Computed values

Within HSE06@PBE, a 2D sheet of 1T-HfS2 [#164] (2L) is found to have an electron affinity χ of 4.82 eV.
Within DFT (PBE), Au3Ag3Sn2 [#38] is found to have a unit-cell parameter a of 5.085 angstrom, a b of 5.991 angstrom and a lattice constant c of 10.28 angstrom.
The (11-20) surface of In3AsSb2 [#156] (4.5 Å slab) was studied in revPBE (remark: doubtful: it includes the strain energy of another functional's geometry), where its γ_surf equals 0.24 J/m^2.
Cd3SSe2 [#36] was studied in MACE-MPA-0 (machine-learned potential), where its volume equals 28.9 A^3/atom.
Within PET-MAD-S 1.6+D3(BJ) (machine-learned potential), a 2D sheet of CaCdI4 [#10] (thickness 1 layer) is found to have a cleavage energy of 0.20 J/m^2.
Br at the Te position (site 7 of 8) in ordered Mo0.25W0.75Te2 [#6] (doped with 6.25% bromine) was studied in r2SCAN+D3(BJ), where its unit-cell parameter a equals 6.258 angstrom, its b equals 3.498 angstrom, its lattice constant c equals 14.26 angstrom, its avg. dopant–NN distance (3 neighbors) equals 2.797 angstrom and its relative change in mean atomic volume equals -0.062 %.
NiCu5 [#123] was studied in DFT (PBEsol), where its DOS near EF (about ±0.2 eV) equals 0.466 states/eV per atom.
In at the Cu position in CuSnO2 [#99] (1 out of 8) was studied in MACE-MPA-0 (machine-learned potential) (remark: doubtful: it includes the strain energy of another functional's geometry), where its energy of substitution equals -1.69 eV.
In experiments on Ta2O5 (phase not stated), the electron affinity is 3.3 eV. The (010) surface of Ta2O5 [#65] (13.0 Å slab) was studied in WC, where its electron affinity χ equals 4.65 eV.
O at the As position (next to 4 Al) in ordered Ga0.5Al0.5As0.5Sb0.5 [#156] (doped with 25% oxygen) was studied in DFT-LDA (remark: doubtful), where its M_tot per cell equals 0.074 μ_B and its maximum spin magnetic moment on a single atom equals 0.026 μ_B.
The (11-20) surface of Cd3Zn2S3Se2 [R3m] (8.1 Å film) was studied in DFT (PBE), where its calculated bandgap energy equals 1.80 eV.
Within PW91, the (001) surface of Hf2TiC3 [#71] (19.1 Å slab) is found to have a DOS near EF (about ±0.2 eV) of 0.247 states/eV per atom.
Within PBE+D3(BJ), ordered ZnS0.5Se0.5 [#160] is found to have a calculated bandgap energy of 1.52 eV.
Within optB86b-vdW, the (11-20) surface of CaBe2As2 [#164] (7.6 Å slab) is found to have a calculated bandgap energy of 1.32 eV.
A 2D sheet of ZrSn2S3Se3 [#8] (2L) was studied in DFT-LDA (remark: doubtful), where its electron affinity χ equals 5.80 eV.
In the lab, MnTe2 (Pa-3) shows a = 6.95 Å (C2 (pyrite type), diffraction). Within DFT (PBE), MnTe2 [#205] is found to have a unit-cell parameter a of 6.678 angstrom.